Calculations on triclinic GeSiS3O [#1] with DFT-PBE yield a formation energy of -0.84 eV per atom.

With DFT-PBEsol, we obtain for a neutral Si_Nb center in trigonal NbSiC2 [#156] (36-atom cell) a mean outward shift of the defect site's first shell of neighbours of -0.167 Å and a largest shift of a host atom of 0.257 Å.

With DFT-r2SCAN, we obtain for a Cd_In center (site 1 of 2) in triclinic In3GaTe4 [#2] (1 in 12) a density of states within about 0.4 eV of the Fermi level of 0.376 states/eV per atom.

Calculations on a 2D sheet of tetragonal Ge2CO2 [#119] (5 layers) with PBEsol+D3(BJ) (remark: doubtful) yield a hole mass (harmonic mean over directions) of 0.552 m_e.

With PET-OMat-S+D3(BJ) (machine-learned potential), we obtain for a 2D sheet of monoclinic BiSb3Se2Te4 [#8] (1 layer) a formation energy of -0.15 eV per atom.

Calculations on the cubic C(111) surface [#227] (8.2 Å film, hydrogen-capped) with PET-OMat-S (machine-learned potential) yield a surface energy relative to the bulk and H2 molecules of -1.000 J/m².

Calculations on rhombohedral Na2BiSbO6 [#146] with DFT-r2SCAN yield a volume of 13.6 Å³ per atom.

With DFT-r2SCAN, we obtain for cubic LaY3N4 [#221] (remark: doubtful: it includes the strain energy of another functional's geometry) a formation energy of -1.79 eV per atom.

With HSE06+D3(BJ)-ATM, we obtain for tetragonal LaAgOS [#129] a theoretical smallest direct gap of 2.355 eV.

Calculations on the tetragonal BaBiO2Br(100) surface [#107] (8.1 Å film) with DFT-PBEsol yield a surface energy of 0.56 J/m².

With DFT-PBEsol, we obtain for cubic RuSi2 [#225] a volume of 14.9 Å³ per atom.

Calculations on monoclinic Nb3WO8 [#12] with MACE-MPA-0 (machine-learned potential) (remark: doubtful: it relaxed to a cell whose proportions differ from the given one's by over 8%) yield a volume of 12.5 Å³ per atom.

Calculations on orthorhombic Hf2NbTaTiC5 [#44] with DFT-PBE yield a volume of 11.5 Å³ per atom.

Calculations on a neutral Va_S center (next to 2 Nb and 1 Sn) in monoclinic NbSnS4 [#10] (24-atom cell, from the pure elements) with DFT-PBE (remark: doubtful: it includes the strain energy of another functional's geometry) yield a formation energy of 0.94 eV.

With DFT-PBEsol, we obtain for the hexagonal TaNbC2(11-20) surface [#187] (7.4 Å film) a surface energy of 2.54 J/m².

With DFT (LDA), we obtain for the hexagonal IrCu(11-20) surface [#187] (4.0 Å film) a density of states within about 0.2 eV of the Fermi level of 1.149 states/eV per atom.

With PET-OMat-S (machine-learned potential), we obtain for the orthorhombic NiAuSn8(010) surface [#21] (17.1 Å film) a surface energy of 0.29 J/m².

With DFT-PBE, we obtain for a neutral In_As center (site 3 of 4) in trigonal In2GaSbAs2 [#156] (48-atom cell) (remark: doubtful: the moment doesn't fit the electron count, so bands are partly filled on this k-mesh) a net spin moment of the cell of 1.264 μB and a largest spin moment on one atom of 0.079 μB.

Calculations on orthorhombic In2GaP3 [#36] with DFT-PBE yield an electron effective mass of 0.06 electron masses.

Calculations on monoclinic HfZr2N2 [#10] with DFT-r2SCAN yield a density of 9.038 g/cm³, a mean distance to the nearest neighbour of 2.273 Å, a lattice constant a of 5.619 Å, a lattice constant b of 3.246 Å, a lattice constant c of 8.055 Å and a β of the conventional cell of 103.4 °.

Calculations on monoclinic TaNbC [#10] with DFT (LDA) yield a lattice constant a of 4.910 Å, a lattice constant b of 3.090 Å and a lattice constant c of 5.349 Å.

Calculations on the orthorhombic WCrSi4(100) surface [#65] (9.0 Å film) with PET-OMat-S (machine-learned potential) yield a surface energy of 1.90 J/m².

With DFT-PBE, we obtain for the orthorhombic PtSi(010) surface (9.0 Å film) (remark: doubtful) a density of states at the Fermi level of 0.340 states/eV per atom.

With DFT-PBE, we obtain for a neutral Al_i center in monoclinic AuAlC2N4 [#12] (24-atom cell) a theoretical widest gap near the Fermi level of 1.204 eV and a theoretical gap between filled and empty levels of 0.000 eV.